BiZr2Ca2Sb (P4mm) / r2SCAN+rVV10 / ε2^inter(3 eV): 15 / ε2^inter(5 eV): 8.4
ZrGeTe3Se (Cmc21) / r2SCAN+rVV10 shifted to the HSE06 gap / n (E ∥ a, λ = 589 nm): 3.85 / refractive index nb at 589 nm: 3.74 / n (E ∥ c, λ = 589 nm): 4.74